B3LYP-D4/C-PCM gives Si(CH3)3-H(aq) (prior to attack on the bond marked by the dash) a Si-H distance (bond to the leaving group) of 1.496 Å. HSE06 predicts that Ru_i in Ga7AlAs8 (No. 216) (chemically ordered alloy) (remark: a lower state may be missing; a charge may not be stable; this method missed its lab check) has a highest stable charge of 2 e. DD-PBE0 on HSE06 geometries gives Rh on Ti's site in rutile TiO2 (P42/mnm) (charge +2, spin 3/2, about C2 symmetry, nucleus: Rh with 6 O at 1.82 to 1.97 Å, part of the defect and with the most spin) (remark: the ground state is unsure) a net spin on the atom (in its Voronoi cell) of 1.285 electrons. RPBE on r²SCAN+rVV10 geometries gives a wurtzite AlN(0001) slab between two IrAl(110) contacts held at equal potential (8 cation planes thick, CsCl-type IrAl strained to fit the film, abrupt single-domain model, polarized from bottom to top, with one N vacancy in the outermost layer at the bottom interface, one per 83 Å², neutral cell) (remark: not checked against measurements; the electrode is strained by up to 5.8%; an electrode reconstructed) a vacancy formation energy (relative to N2 at 0 K, uncorrected) of 1.74 eV. rev-vdW-DF2 predicts that CH2CO* → CHCO* + H* on Cu(111) (remark: this method missed its lab check) has an activation barrier from the adsorbed reactant of 0.94 eV and an energy of the transition state relative to the gas-phase reactant of 0.55 eV. r²SCAN molecular dynamics gives a lattice Sb atom given an initial recoil energy in GaSb (No. 216) (struck atom bonded to 4 Ga, 15.7 eV transferred, single event, 144 atoms per cell, 0 K, initial momentum along [0.17 -1 0.01], 48° off the direction to a bonded atom, Ga lying 4.8 Å downrange at a lateral offset of 1.8 Å) a distance of the struck atom from its site (at 862.52 fs) of 2.32 Å and a distance of the struck atom from its site (at 1289.81 fs) of 2.28 Å. PBEsol predicts that Pt-doped Σ7 (21-30)[0001] symmetric tilt grain boundary of hcp Ru (solute coverage of one atom per 0.61 nm²) (remark: only its sign in r2SCAN was checked against measurements; the host has moments that may be an artifact) has a Rice-Wang change in the work of separation per solute atom (negative if embrittling) (solute left where the cleavage finds it) of -0.23 eV. harmonic transition-state theory on rev-vdW-DF2 gives N2H4* dissociation to 2 NH2* on Rh(211) with 1.7 ethylcyclopentadienyl (EtCp) per nm² (lateral cell area: 1.78 nm²) (remark: this method missed its lab check on clean surfaces' barriers) a log10 of the forward rate constant in s⁻¹ (200 °C) of 11.1, a log10 of the forward rate constant in s⁻¹ (300 °C) of 11.5, a log10 of the forward rate constant in s⁻¹ (400 °C) of 11.8 and a log10 of the backward rate constant in s⁻¹ (300 °C, per site at unit coverages) of -9.0. LAK ΔSCF on r²SCAN geometries predicts that an O atom (neighbours Ga at 1.87 Å (which has 3 O), Ga at 1.89 Å (5 O), In at 2.03 Å (5 O); 2.7 Å from the defect) at an O vacancy holding two H (charge 0; as two H on metals; the missing O was bonded to 3 Ga; nearest metals Ga at 1.9 Å, Ga at 1.9 Å, Ga at 2.1 Å, Ga at 3.1 Å and Ga at 3.6 Å) in In-Ga-O in the amorphous phase (In:Ga at. ratio 1:5) (remark: not checked against measurements; a learned potential made the glass) has a core-level O 1s binding-energy shift (relative to its element's mean in the defect-free film) of -0.42 eV. PBEsol ΔSCF on r²SCAN+rVV10 geometries predicts that a surface O atom (bonded to 2 Zr, and to Zr of the adsorbate; 0.4 Å below the adsorbate-free surface's top heavy atom) beside the adsorbed product of the step (O)2Zr(NEtMe)2* + H2O → (O)2Zr(NEtMe)(OH)* + HNEtMe (earlier: Zr(NEtMe)4 binds at O-H and loses NEtMe as HNEtMe, then the grafted group loses NEtMe as HNEtMe to another O-H) on hydroxylated monoclinic ZrO2(-111) surface (4.5 bridging OH/nm²) (adsorbed at an areal density of 0.75/nm²) (remark: its lab check passed, but had no case like this; the product may have lower forms) has a core-level O 1s binding energy (from the vacuum level of the adsorbate-free surface, calibrated to one measured line) of 534.42 eV and a core-level O 1s binding-energy shift (relative to the substrate's own line) of -0.41 eV. r²SCAN+rVV10//rev-vdW-DF2 gives the elementary step HCOOH* → COOH* + H* on (CH3)3CN-covered Mo(110) with 2.9 preadsorbed (CH3)3CN per nm² (lateral cell area: 1.75 nm²) (remark: the same calculation in rev-vdW-DF2 missed its lab check on clean surfaces' barriers) an activation barrier from the adsorbed reactant of 0.21 eV and a reverse activation barrier from the separately adsorbed products of 1.00 eV. ωB97M-V//r²SCAN+rVV10 gives the etch step H2O2(g) → H2O (near the surface, with no covalent bond to it) + O (on a further C and a further H), with the surface's C-H parted (the first reaction of H2O2 near the C-C back bond of (*C)2(*CH)CH) on C(100)-(2×1):H diamond, singly H-terminated dimer atoms (A = 1.01 nm² per surface cell) (remark: not checked against measurements) an adsorption energy before reaction (negative if bound) of -0.22 eV and a reaction energy (from the separated reactants to the product) of -3.20 eV. r2SCAN predicts that an O atom (bonded to 1 Ga and 2 Zn; to 1 Ga and 3 Zn without the defect; 3.45 Å from the defect) at interstitial H (charge -1; as a hydroxyl; nearest metals Zn at 2.2 Å, Zn at 2.4 Å, Zn at 2.4 Å, Zn at 2.5 Å and Zn at 2.6 Å) in Ga-Zn-O in the amorphous phase (Ga:Zn at. ratio 1:2) (remark: such values missed their lab check; a learned potential made the glass; metals trap two of the electrons, and in HSE06 such forms are almost never as stable as charge +1; includes a lasting rearrangement of the glass; the sign means little, as η is near 1) has a quadrupole coupling C_Q of ¹⁷O of 3.94 MHz and a field-gradient asymmetry η of 0.96. r²SCAN+rVV10//rev-vdW-DF2 predicts that surface dissociation of Al(C2H5)(acac)* into Al(C2H5)* and acac* on Al-terminated Ni2Al3(10-11) (acac: acetylacetonate) (remark: the same calculation in rev-vdW-DF2 missed its lab check) has an activation barrier from the adsorbed reactant of 1.44 eV. PBEsol gives polar orthorhombic (Pca21) ZrO2 with Y on 6.25% of the cation sites and Cl on 3.12% of the anion sites (0 GPa, Zr30Y2O62Cl2 quasirandom supercell, single configuration) (remark: not checked against measurements) a mean optical permittivity of 5.51. r²SCAN on HSE06 geometries gives Sb on Ge's site next to a vacancy of Ge in diamond-cubic Ge (Fd-3m) (at the measured lattice, charge 0, spin 1/2, about Cs symmetry) a net spin on all the Ge atoms of 0.98 electrons and a net spin on all the Sb atoms of 0.01 electrons.